Simulation summary

| Compound | Symmetry | System | Theory | Theoretical smallest direct gap [eV] |
|---|---|---|---|---|
| tetragonal Ba1 Ca1 O6 Sn1 Ti1 | I-4 | - | DFT (PBE) | 2.943 |
| trigonal Ca1 Mg2 Sb2 | P-3m1 | -1% uniaxial strain along [11-20] | GW (G₀W₀@LDA) | 2.019 |
| monoclinic Ge2 S1 Se3 | C2 | - | PBE+D3 | 1.854 |
| rhombohedral In1 O3 Sc1 | R32 | - | mBJ | 5.020 |